HSE06//r²SCAN+rVV10 run on rearranged hydroxyl-terminated (OH) hexagonal La2O3(0001) slab after HF adsorption at 5.0 molecules nm⁻², removal of one surface atom as LaF3(g), in-plane supercell area: 1.20 nm2 (remark: not checked against measurements; a rebuilt layer, which a real surface needn't reach; an upper bound) finished: removal energy at the easiest site found, with any ligands taken from the surface = 3.90 eV